Calculated properties

| crystal | symmetry | system | observed | theory | remark | result |
|---|---|---|---|---|---|---|
| monoclinic ErMoO4Cl | C2/m | - | - | HSE | 4f levels left out | theoretical least direct gap 4.13 eV |
| tetragonal ordered Ag2Se0.5S0.5 | I41md | - | - | r2SCAN+rVV10 | - | nearest neighbours (Ag–S) 2.44 Å; nearest neighbours (Ag–Se) 2.44 Å |
| MnAl2(PO4)2(OH)2·8H2O | P-1 | - | - | r2SCAN+U | - | field gradient Vzz (Mn) 1.72 ×10²¹ V/m²; field gradient's asymmetry (Mn) 0.76; quadrupole coupling size (Mn) 13.7 MHz; highest NQR line (Mn) 3.78 MHz; field gradient Vzz (P) -0.89 ×10²¹ V/m²; field gradient's asymmetry (P) 0.60 |
| SmRuAsO | P4/nmm | 99Ru Mössbauer spectrum | - | r²SCAN | - | isomer shift against Ru metal (Ru) -0.48 mm/s; quadrupole coupling (Ru) 0.35 mm/s; field gradient Vzz (Ru) 4.51 ×10²¹ V/m²; field gradient's asymmetry (Ru) 0.00 |
| barentsite (Na7Al(CO3)2(HCO3)2F4) | - | - | - | r2SCAN shifted to the HSE06 gap | - | refractive index at 589 nm (at 14° from b) 1.39; refractive index at 589 nm (at 49° from a) 1.52; refractive index at 589 nm (at 24° from c) 1.56 |
| tetragonal La2ScRh4Sb3 | P-4m2 | - | - | r²SCAN | - | quadrupole coupling size (Sc) 18.1 MHz; highest NQR line (Sc) 3.89 MHz |
| monoclinic C3H3BrN2 | P21/c | - | - | r2SCAN+rVV10 | - | mean Bader charge (C) 0.65 e; mean Bader charge (H) 0.26 e; mean Bader charge (N) -1.32 e; mean Bader charge (Br) -0.08 e |
| orthorhombic Ti2VO4 | Fdd2 | - | - | r2SCAN+U | - | hole mass (along b) 2.5 m_e; hole mass (along a) 4.4 m_e; hole mass (along c) 7.1 m_e |
| triclinic C14H8CuN6O2 | P-1 | - | - | r2SCAN+rVV10 | - | electron density of states mass 5.2 m_e; effective density of conduction states at 300 K 3e+20 per cm³; distance to the next conduction band of its spin 0.00 eV; distance to the conduction bottom of the other spin 0.04 eV; hole mass 7.2 m_e; hole density of states mass 5.4 m_e |
| orthorhombic YCu2ZnGa | Imm2 | - | - | r²SCAN | - | colour CIELAB (L*) 84; colour CIELAB (a*) 3; colour CIELAB (b*) 22; colour CIELAB (C*) 22 |
| K3LuIr2O9 | P63/mmc | - | - | r²SCAN | - | formation energy -1.70 eV per atom |
| cubic Y2S3 (yttrium sulfide) | Ia-3 | - | Y2S3 (P21/m): refractive index = 2.61 (at 589 nm, only one index listed) | r2SCAN+rVV10 shifted to the HSE06 gap | - | refractive index at long wavelengths 2.32; electronic permittivity 5.40; refractive index at 589 nm 2.44; Abbe number 15; onset of direct absorption at 1 per μm 3.79 eV; theoretical onset above band gap 0.65 eV |